Mg5 Zn1 (R32), Hg_Zn defect, 1 in 8 / PET-OMAD-S (machine-learned potential) / substitution energy -0.65 eV